When MoWSe4 (P-6m2, No. 187) (+2.25% biaxial strain in the (0001) plane) is calculated with PBE+D3(BJ), the perpendicular strain ε⊥ along the (0001) normal is -0.859 %.
We ran DFT (PBEsol) on Mg2LaNi9 (R-3m) (-0.5% biaxial strain in the (0001) plane) and found that its perpendicular strain ε⊥ along the (0001) normal is 0.351 %.